DFT results

Within r2SCAN+U, Al1 Ca1 Gd1 O6 Ti1 in Pc, #7 is found to have a volume of 10.8 Å³/atom.
Within r2SCAN+rVV10, intermetallic Ta2Mo3 in I4/mmm, #139 (no spin) is found to have a volume of 16.3 Å³/atom.
Within HSE06+D3, the platinum tin sulfide Pt2SnS6 in P-31m, #162 is found to have a volume of 19.5 Å³/atom.
the palladium oxide Pd2O3 in R-3c, #167 was studied in DFT-PBE, where its volume equals 11.7 Å³/atom.